monoclinic zirconia, Mg on the Zr site complexed with Y on the Zr site, charge 0, spin 1/2, about C1 symmetry, nucleus: Zr with 7 O at 2.11 to 2.28 Å, 3.12 Å from the atom with the most spin by hybrid DFT (HSE06) (remark: the isotropic part is numerically unsure by about 3 MHz; the isotropic part lacks core polarization) -> isotropic hyperfine parameter a for zirconium-91 3.05 MHz
HfZrO4 (Pc), N on O's site next to Sc on Hf's site, polar orthorhombic phase, Hf and Zr in alternate (001) planes, charge +1, spin 1/2, on the O site with 2 Hf and 1 Zr at a mean 2.11 Å, about C1 symmetry, nucleus: Zr with 7 O at 2.04 to 2.44 Å, 3.25 Å from the atom with the most spin by hybrid DFT (HSE06) (remark: the isotropic part is numerically unsure by about 3 MHz; the isotropic part lacks core polarization) -> isotropic hyperfine parameter a for zirconium-91 -13.3 MHz